Simulation summary

Ba2AgIn in P4/mmm by r2SCAN => nearest-neighbour bond length d(Ba–Ag) 3.62 Å, nearest-neighbour bond length d(Ba–In) 3.62 Å
AmNbO$_6$Sr$_2$ in P2$_1$/c by r2SCAN => nearest-neighbour bond length d(Nb–O) 2.00 Å, nearest-neighbour bond length d(Am–O) 2.31 Å, nearest-neighbour bond length d(Sr–O) 2.51 Å
Ag$_3$GdTe$_3$ in R-3 by r2SCAN+rVV10 => nearest-neighbour bond length d(Ag–Te) 2.79 Å, nearest-neighbour bond length d(Gd–Te) 3.11 Å
Cu$_3$Ge$_4$MgSr$_2$ in P-4m2 by r2SCAN => nearest-neighbour bond length d(Cu–Ge) 2.47 Å, nearest-neighbour bond length d(Mg–Ge) 2.63 Å, nearest-neighbour bond length d(Sr–Ge) 3.26 Å
Br$_2$Cl$_4$Cs$_2$Rh in I4/mmm by r2SCAN+rVV10 => nearest-neighbour bond length d(Rh–Cl) 2.34 Å, nearest-neighbour bond length d(Rh–Br) 2.46 Å, nearest-neighbour bond length d(Cs–Cl) 3.57 Å
Br$_{12}$Ca$_3$Cs$_4$Tl in Im-3m by r2SCAN+rVV10 => nearest-neighbour bond length d(Ca–Br) 2.81 Å, nearest-neighbour bond length d(Tl–Br) 2.88 Å, nearest-neighbour bond length d(Cs–Br) 4.02 Å
Mg$_2$NiP in Amm2 by r2SCAN => nearest-neighbour bond length d(Ni–P) 2.16 Å, nearest-neighbour bond length d(Mg–P) 2.70 Å
CsRbAl2Br8 in R-3 by r2SCAN+rVV10 => nearest-neighbour bond length d(Al–Br) 2.30 Å, nearest-neighbour bond length d(Rb–Br) 3.44 Å, nearest-neighbour bond length d(Cs–Br) 3.71 Å
Sc3Ru5Si2 in P4/mbm by r2SCAN => nearest-neighbour bond length d(Ru–Si) 2.33 Å, nearest-neighbour bond length d(Sc–Ru) 2.70 Å, nearest-neighbour bond length d(Sc–Si) 2.76 Å
AgNb$_3$S$_8$V in R3m by r2SCAN+rVV10 => nearest-neighbour bond length d(Ag–S) 2.40 Å, nearest-neighbour bond length d(V–S) 2.40 Å, nearest-neighbour bond length d(Nb–S) 2.45 Å
AgBi5Se8 in F-43m by r2SCAN+rVV10 => nearest-neighbour bond length d(Ag–Se) 2.69 Å, nearest-neighbour bond length d(Bi–Se) 2.77 Å
MnNp$_2$Te$_6$Tl$_3$ in C2/m by r2SCAN+rVV10 => nearest-neighbour bond length d(Mn–Te) 2.94 Å, nearest-neighbour bond length d(Np–Te) 3.10 Å, nearest-neighbour bond length d(Tl–Te) 3.39 Å
Rb2MnNp3S8 in R3m by r2SCAN+rVV10 => nearest-neighbour bond length d(Mn–S) 2.60 Å, nearest-neighbour bond length d(Np–S) 2.68 Å, nearest-neighbour bond length d(Rb–S) 3.08 Å
MnN$_2$Sc in C2/m by r2SCAN => nearest-neighbour bond length d(Mn–N) 1.98 Å, nearest-neighbour bond length d(Sc–N) 2.16 Å
Al$_2$CuV in P4/mmm by r2SCAN => nearest-neighbour bond length d(Cu–Al) 2.64 Å, nearest-neighbour bond length d(V–Al) 2.64 Å
MgZnGeO4 in P4122 by r2SCAN => nearest-neighbour bond length d(Ge–O) 1.78 Å, nearest-neighbour bond length d(Mg–O) 2.06 Å, nearest-neighbour bond length d(Zn–O) 2.09 Å